{"formula": "non-crystalline Ga2O3", "case": "reaction Ga-O + HBr → Ga-Br + H-O of one molecule with one Ga-O bond, after reaction at one 1.96 Å bond chosen for a low-lying TS, a site with 5 O neighbors on the attacked Ga and 3 Ga on the leaving O, at 95° and 106° to the bond", "xc": "r2SCAN+rVV10", "remark": "a learned potential made the glass; other bonds change too; the molecule falls apart with no barrier", "Ga···O separation of the attacked centre and the leaving atom [angstrom]": 2.95, "d(Ga–Br) between the attacked atom and the Br from the molecule [angstrom]": 2.46, "distance between the Br of the molecule and the transferred H [angstrom]": 3.77, "separation between the departing oxygen and the hydrogen being transferred [angstrom]": 0.99}